Computed values

PBEsol predicts that AlCa2Ba (P21/m) has a DOS within ~0.4 eV of EF of 1.035 states/eV per atom.